Calculated properties

DFT-HSE06 gives SrCd2Sb2 in P-3m1 (on the r2SCAN+rVV10 structure) a theoretical least direct gap of 0.68 eV. BEEF-vdW predicts that 2H-tin disulfide in P3̄m1 has a volume of 25.6 Å³ per atom.